Simulation summary

* WSiC2 [P3m1]: r2SCAN lattice constant a 3.094 Å, lattice constant c 11.11 Å
* ZrTiO4 [Pmc21]: PBEsol lattice constant a 3.855 Å, lattice constant b 9.370 Å, lattice constant c 6.130 Å, density 3.046 g/cm³, mean distance to the nearest neighbour 1.896 Å, mean distance from Zr to its 5 nearest neighbours 2.024 Å; vs expt.: ZrTiO4 (orthorhombic, Pbcn): density = 5.15 g/cm³ (theoretical density from unit cell)
* HfZr$_3$O$_8$ (hafnium zirconium oxide) [P$\bar{4}$m2]: PBE lattice constant a 3.616 Å, lattice constant c 10.54 Å
* MoS$_2$Se$_2$W [Pm], $\mathrm{P_{S}}$ center (site 2 of 4), with 25% phosphorus: r²SCAN+D3(BJ) lattice constant a 5.617 Å, lattice constant b 3.247 Å, lattice constant c 12.60 Å, mean distance from the doped site to its 3 nearest neighbours 2.402 Å, change in volume per atom -0.440 %